{"compound": "ordered Cd0.6Hg0.4Se", "space_group": "Imm2", "method": "GGA-PBEsol", "formation energy [eV/atom]": -0.4}
{"compound": "BaCa2Hg4", "space_group": "Immm", "method": "GGA-PBEsol", "formation energy [eV/atom]": -0.6}
{"compound": "TaOF2", "space_group": "P4/mmm", "method": "AM05", "formation energy [eV/atom]": -2.7}
{"compound": "Sc2Si4O11", "space_group": "P-1", "method": "MACE-MPA-0+D3(BJ) (machine-learned potential)", "formation energy [eV/atom]": -3.1}